At the PET-MAD-S 1.6+D3(BJ) (machine-learned potential) level, Al$_4$SbAs$_3$ (P$\bar{4}$3m, #215) (same cell size and shape as Ga$_4$SbAs$_3$) shows a longitudinal speed of sound in a polycrystal of 5.409 km/s, a transverse speed of sound in a polycrystal of 3.059 km/s and an elastic Debye temperature of 351.7 K.
At the GGA-PBE level, PbTiNAs (P3m1, #156) shows a volume of 20 Å³/atom.